Simulation summary

We ran r2SCAN on tetragonal CaLaPd (space group I4mm) and found that its density of states within about 0.2 eV of the Fermi level is 1.001 states/eV per atom, its mean Fermi velocity is 3.269 10⁵ m/s, its Drude plasma energy (mean over directions) is 3.613 eV, its Drude plasma energy (in the basal plane) is 3.702 eV, its Drude plasma energy (along c) is 3.429 eV and its resistivity times mean free path, ρλ (mean over directions) is 16.76 10⁻¹⁶ Ω m².
When tetragonal AsAu (space group I4/mmm) is calculated with PBEsol, the density of states within about 0.2 eV of the Fermi level is 0.402 states/eV per atom, the mean Fermi velocity is 9.875 10⁵ m/s, the Drude plasma energy (mean over directions) is 8.002 eV, the Drude plasma energy (in the basal plane) is 9.131 eV, the Drude plasma energy (along c) is 5.032 eV and the resistivity times mean free path, ρλ (mean over directions) is 8.977 10⁻¹⁶ Ω m².
When tetragonal MoNV (space group P4/nmm) (lattice parameters set to NbMoN values) is calculated with r2SCAN+SOC, the density of states within about 0.2 eV of the Fermi level is 0.632 states/eV per atom.
When monoclinic AlAsPSb (space group Cc) (lattice parameters set to TlAlPAs values) is calculated with TASK, the density of states within about 0.2 eV of the Fermi level is 0.244 states/eV per atom.
We ran TASK on rhombohedral Ag₂CuMg₄ (space group R3̄m) and found that its density of states within about 0.2 eV of the Fermi level is 0.253 states/eV per atom.
We ran r2SCAN on trigonal PdRh (space group P3m1) and found that its density of states within about 0.2 eV of the Fermi level is 1.673 states/eV per atom, its mean Fermi velocity is 2.793 10⁵ m/s, its Drude plasma energy (mean over directions) is 5.966 eV, its Drude plasma energy (in the basal plane) is 6.469 eV, its Drude plasma energy (along c) is 4.806 eV and its resistivity times mean free path, ρλ (mean over directions) is 6.151 10⁻¹⁶ Ω m².
When Ti3Co (space group P63/mmc) (on the lattice of Ti3Ga) is calculated with HSE06, the density of states within about 0.2 eV of the Fermi level is 1.030 states/eV per atom.
When tetragonal InV₂ (space group I4/mmm) (-1% (001) biaxial strain) is calculated with r2SCAN+SOC, the density of states within about 0.2 eV of the Fermi level is 0.617 states/eV per atom, the mean Fermi velocity is 3.897 10⁵ m/s, the energy relative to the unstrained cell is 2.867 meV/atom and the mean in-plane stress, positive in tension is -2.925 GPa.
We ran r2SCAN on trigonal Ga₂GeNi₂ (space group P3̄m1) and found that its density of states within about 0.2 eV of the Fermi level is 0.263 states/eV per atom, its Drude plasma energy (mean over directions) is 5.163 eV, its Drude plasma energy (in the basal plane) is 5.706 eV, its Drude plasma energy (along c) is 3.855 eV, its resistivity times mean free path, ρλ (mean over directions) is 13.93 10⁻¹⁶ Ω m² and its resistivity times mean free path, ρλ (in the basal plane) is 11.84 10⁻¹⁶ Ω m².
We ran vdW-DF2 on MnP-type vanadium monosulfide (+1% biaxial strain parallel to (001), zero out-of-plane strain) and found that its density of states within about 0.2 eV of the Fermi level is 0.760 states/eV per atom, its energy relative to the unstrained cell is 1.345 meV/atom and its mean in-plane stress, positive in tension is 2.023 GPa.
When tetragonal HgRhZr₂ (space group P4/mmm) is calculated with HSE06 (remark: doubtful: it relaxed to a cell whose proportions differ from the given one's by over 8%), the density of states within about 0.2 eV of the Fermi level is 0.711 states/eV per atom, the mean Fermi velocity is 3.990 10⁵ m/s, the elastic constant C11 is 151.4 GPa, the elastic constant C12 is 126.6 GPa, the elastic constant C13 is 127.4 GPa and the elastic constant C33 is 168.2 GPa.
When cubic Co₂HfSc (space group Fm3̄m) is calculated with r2SCAN+SOC, the density of states within about 0.2 eV of the Fermi level is 0.364 states/eV per atom, the largest spin moment on one atom is 1.123 μB and the largest orbital moment on one atom, in size is 0.044 μB.
We ran HSE06 on TaNi2Al (space group Fm-3m) (+0.5% biaxial strain in the (001) plane) and found that its density of states within about 0.2 eV of the Fermi level is 0.365 states/eV per atom, its mean Fermi velocity is 5.292 10⁵ m/s, its energy relative to the unstrained cell is 0.325 meV/atom and its mean in-plane stress, positive in tension is 0.814 GPa.
We ran r2SCAN on VIr3 (space group Pm-3m) and found that its density of states within about 0.2 eV of the Fermi level is 0.484 states/eV per atom and its mean Fermi velocity is 5.198 10⁵ m/s.
We ran WC on tetragonal Mg₂ScSn (space group P4/mmm) (at 6 GPa) and found that its density of states within about 0.2 eV of the Fermi level is 0.362 states/eV per atom and its mean Fermi velocity is 6.439 10⁵ m/s.
When tetragonal BaCuGa₃ (space group I4mm) (lattice parameters set to BaCuSn₃ values) is calculated with PBEsol, the density of states within about 0.2 eV of the Fermi level is 0.556 states/eV per atom, the Drude plasma energy (mean over directions) is 4.865 eV, the Drude plasma energy (in the basal plane) is 5.258 eV, the Drude plasma energy (along c) is 3.961 eV, the resistivity times mean free path, ρλ (mean over directions) is 13.82 10⁻¹⁶ Ω m² and the resistivity times mean free path, ρλ (in the basal plane) is 11.96 10⁻¹⁶ Ω m².